Simulation summary

* c-boron nitride, substitutional O impurity at the N site paired with a substitutional Si impurity at the B site, charge +1, spin 1/2, about Cs symmetry, nucleus: B with 4 N at 1.56 to 1.58 Å, 2.44 Å from the atom with the most spin: DFT-HSE06 (remark: this charge is never the stable one; in a test radical the isotropic part was over 25% off the all-electron value) isotropic ¹¹B hyperfine coupling constant 4.93 MHz, A_dip(¹¹B) (A∥ = A_iso + 2A_dip) 0.52 MHz